First-principles data

compound  symmetry  case  theory  remark  result
ZrMo3S8  Imm2  P substituting for S (site 2 of 4), 1 in 16  r2SCAN+D3(BJ)  -  unit-cell parameter a 3.249 Å; unit cell dimension b 24.47 Å; cell length c 5.677 Å; ⟨d⟩ from the doped site to its 3 NNs 2.513 Å; ΔV/V (per-atom volumes) -0.081 %
Au4HfMg3  P4/mmm  (110) surface, 4.6 Å film  DFT-r2SCAN  -  surface energy σ 1.08 J m⁻²
Sb3Se2  R-3m  -  r2SCAN+D3(BJ)  -  unit-cell parameter a 4.076 Å; cell length c 28.89 Å
Pb3S2I2  C2/m  (001) surface, 16.2 Å film  HISS+SOC  -  valence band maximum below the vacuum level 6.19 eV
Ga8Ru3Y3  C2/m  -  r2SCAN+SOC  -  electronic density of states near the Fermi level (within about 0.4 eV) 0.491 states/eV per atom
Al3Co3Cu2Ta  Amm2  -  MACE-MPA-0 (machine-learned potential)  -  volume per atom 13.0 A^3/atom
AgZr4  I4/m  (110) surface, 15.1 Å film  DFT-r2SCAN  -  electronic density of states near the Fermi level (within about 0.2 eV) 1.153 states/eV per atom
Ga2Na2GeS6  Fdd2  silicon dopant on a germanium site, 1 in 4  DFT-PBEsol  -  energy of substitution -1.04 eV
MgMoF5  C2/c  -  DFT-r2SCAN  not the ground state  unit-cell parameter a 8.623 Å; unit cell dimension b 6.395 Å; cell length c 7.505 Å
Pd8Ge  I4/mmm  neutral palladium vacancy (next to 2 Ge and 10 Pd), 27-atom cell  DFT-HSE06  -  electronic density of states near the Fermi level (within about 0.4 eV) 0.720 states/eV per atom
CsCl-type HgCa  Pm-3m  -  DFT-PBEsol  -  volume per atom 25.7 A^3/atom
Co5NbSc4  P4/mmm  (110) surface, 8.7 Å film  r2SCAN+rVV10  doubtful: it includes the strain energy of another functional's geometry  surface energy σ 2.17 J m⁻²